When monoclinic RhSi31B16P16 in C2 is calculated with DFT-r2SCAN, the ΔH_f is -0.19 eV atom⁻¹. When monoclinic Sr3CaHf4O12 in Pm is calculated with DFT-r2SCAN, the shear modulus G is 97 GPa and the modulus of elasticity in tension is 243 GPa.